crystal & symmetry & system & theory & remark & result \\
\hline
ordered PtSe0.25S1.75 & - & bromine on the sulfur site (site 1 of 3) in a sheet, substituted fraction x = 1/21 & PBE & doubtful & E_vac − EF 4.90 eV \\
ordered Sn0.75Ge0.25O2 & Pmmm, #47 & phosphorus on the oxygen site (site 1 of 4), substituted fraction x = 1/16 & mBJ & - & total spin magnetic moment of the cell 1 μ_B; maximum local spin moment 0.449 μ_B \\
PtCu5 & P-3m1 & - & r²SCAN & - & density of states within about 0.4 eV of the Fermi energy 0.307 states/eV per atom \\
NiSi2Ti & P4/mmm, #123 & neutral titanium vacancy, simulation box of 32 atoms & LDA & - & density of states within about 0.4 eV of the Fermi energy 0.500 states/eV per atom \\